We ran DFT-r2SCAN on a Na-on-Ga substitution (Na(Ga)) in monoclinic Ga2O3 (Ga site in a shell of 6 O, mean radius 2.00 Å, charge states +2 and +1 with net moments of 2 μB and 1 μB respectively) (remark: one charge would lose its carrier to a band; from an extrapolated curve; such barriers missed their lab check, and real ones can be far lower) and found that its classical thermal barrier for electron capture from the 1D configuration-coordinate model, starting charge state +2 is 1.62 eV.
We ran DFT-HSE06 on the O self-interstitial (O(i)) in monoclinic ZrO2 in P21/c (spin magnetic moments of 0 and 1 μB in charge states 0 and -1, respectively) (remark: a lower electronic state was found; one charge is never the lowest (negative U); one vibration describes it poorly; from an extrapolated curve; such barriers missed their lab check, and real ones can be far lower) and found that its classical thermal barrier for electron capture from the 1D configuration-coordinate model, starting charge state 0 is 0.19 eV and its Marcus barrier for electron capture in charge state 0 is 0.07 eV.
We ran DFT-HSE06 on substitutional Te paired with substitutional Ge (Te(Si)–Ge(Si)) in diamond cubic Si (spin magnetic moments of 1 and 0 μB in charge states +1 and 0, respectively) (remark: depends on the cell's size; from an extrapolated curve; such barriers missed their lab check, and real ones can be far lower) and found that its classical thermal barrier for electron capture from the 1D configuration-coordinate model, starting charge state +1 is 0.33 eV.
We ran DD-r²SCAN on Mg on Hf's site next to a vacancy of O in monoclinic HfO2 in P21/c (on the O site with 4 Hf neighbours at a mean 2.20 Å, net spin 1 μB at charge -1 and 0 μB at charge -2, in a metastable form at charge -1) (remark: such barriers missed their lab check, and real ones can be far lower) and found that its classical thermal barrier for electron capture from the 1D configuration-coordinate model, starting charge state -1 is 0.14 eV and its Marcus barrier for electron capture in charge state -1 is 0.13 eV.
When W on Hf's site next to interstitial H in HfZrO4 in Pc (net spin 1 μB at charge +2 and 2 μB at charge +1, in a metastable form at charge +1) is calculated with DFT-HSE06 (remark: the pair isn't bound at some charges; the host also self-traps holes; from an extrapolated curve; such barriers missed their lab check, and real ones can be far lower), the classical barrier to hole trapping by the defect in charge state +1, from configuration-coordinate curves is 1.61 eV.
We ran HISS on a C-on-O substitution (C(O)) in α-Al2O3 (total magnetic moment 1 μB for q = -1 and 0 μB for q = -2, metastable configuration at q = -2) (remark: such barriers missed their lab check, and real ones can be far lower) and found that its classical thermal barrier for electron capture from the 1D configuration-coordinate model, starting charge state -1 is 0.57 eV and its Marcus barrier for electron capture in charge state -1 is 0.53 eV.
We ran DD-r²SCAN on a F interstitial paired with a Sc-on-Ga substitution (F(i)–Sc(Ga)) in wurtzite GaN in P63mc (spin magnetic moments of 1 and 0 μB in charge states 0 and -1, respectively) (remark: one charge is never the lowest (negative U); such barriers missed their lab check, and real ones can be far lower) and found that its classical thermal barrier for electron capture from the 1D configuration-coordinate model, starting charge state 0 is 0.28 eV.
We ran DD-r²SCAN on a B-on-C substitution (B(C)) in 3C-SiC (spin magnetic moments of 2 and 1 μB in charge states +1 and 0, respectively) (remark: from an extrapolated curve; such barriers missed their lab check, and real ones can be far lower) and found that its classical thermal barrier for electron capture from the 1D configuration-coordinate model, starting charge state +1 is 2.38 eV.